1. 3-hexyne adsorbed on amorphous SiO2 with 4.1 F per nm², coverage 0.69 per nm², intact: HSE06-D3//r²SCAN+rVV10 (remark: not checked against measurements; one small patch, and a learned potential made the glass; the surface is metastable, as it has a lower form) adsorption energy (negative if bound) -0.67 eV
2. CO adsorption on Si(100)-2×1 with a single Cl on each atom of every dimer, coverage 0.85 per nm², intact: RPA@PBEsol//r²SCAN+rVV10 (remark: not checked against measurements) adsorption energy (negative if bound) -0.08 eV
3. EtOH adsorbed on amorphous HfO2 with 6.7 OH per nm², coverage 0.84 per nm², intact: RPA+rSE@PBEsol//r²SCAN+rVV10 (remark: not checked against measurements; one small patch, and a learned potential made the glass) adsorption energy (negative if bound) -1.13 eV